DFT results

## CuAu-ordered CuAlSe₂ (space group P4̄m2, #115), at T = 300 K
r2SCAN+rVV10 results
cubic-to-harmonic force ratio in percent at classical thermal displacements: 20
percentage share of four-phonon interactions in the scattering of heat-conducting phonons: 38
coherence contribution to lattice thermal conductivity in percent: 6

## BaBPO₅ (space group P3₂21, #154), n-type conduction
HSE06+SOC results
Seebeck coefficient at 600 K and a carrier concentration of 1e+18 cm⁻³: -490 uV/K
Seebeck coefficient at 600 K and a carrier concentration of 1e+19 cm⁻³: -295 uV/K
Seebeck coefficient at 600 K and a carrier concentration of 1e+20 cm⁻³: -122 uV/K

## lithium niobate-type MgTiO₃
r²SCAN results
ωLO,max: 834 cm-1

## 1T-TiSe2 (space group P-3m1)
HSE06+SOC results
intrinsic Seebeck coefficient along the a axis at room temperature: -11 uV/K
intrinsic Seebeck coefficient along the a axis at 600 K: -13 uV/K
intrinsic Seebeck coefficient along the a axis at 900 K: -14 uV/K
intrinsic c-axis thermopower at room temperature: -115 uV/K
intrinsic c-axis thermopower at 600 K: -109 uV/K
intrinsic c-axis thermopower at 900 K: -53 uV/K

## HfAu (space group P4/nmm, #129)
r²SCAN results
ρ (I ∥ a) at room temperature: 13 uOhm cm
c-axis resistivity at room temperature: 26 uOhm cm

## Ba₆TeSe₃S₂ (space group C2/m, #12)
r2SCAN+rVV10 results
remark: without LO-TO splitting
maximum zone-center phonon frequency (no LO-TO splitting): 187 cm-1

## Cu₂ZnSiSeS₃ (space group Cm, #8)
r²SCAN results
ωLO,max: 515 cm-1

## Sr₂Cu(BO₃)₂ (space group P2₁/c, #14)
r²SCAN results
remark: without LO-TO splitting
maximum zone-center phonon frequency (no LO-TO splitting): 1320 cm-1

## SrVOSe2 (space group C2/m)
r²SCAN results
net spin moment: 0.23 μB/atom

## Ca6Ge2NF (space group Fm-3m), holes
HSE06+SOC results
Seebeck coefficient at 900 K and a carrier concentration of 1e+18 cm⁻³: 333 uV/K
Seebeck coefficient at 900 K and a carrier concentration of 1e+19 cm⁻³: 367 uV/K
Seebeck coefficient at 900 K and a carrier concentration of 1e+20 cm⁻³: 198 uV/K
Seebeck coefficient at 900 K and a carrier concentration of 1e+21 cm⁻³: 84 uV/K

## Cs₂GeP₄O₁₃ (space group P1̄, #2)
r²SCAN results
high-frequency dielectric constant: 2.49
ionic dielectric constant ε_ion: 3.62
index of refraction (n): 1.58
linear birefringence: 0.026
reflectivity below the band gap: 0.050
electronic contribution to the polarizability: 24.5 Å³ per formula unit

## SrMn₄O₈ (space group C2/m, #12)
r2SCAN+U results
isochoric specific heat capacity (298 K): 0.545 kJ/(kg K)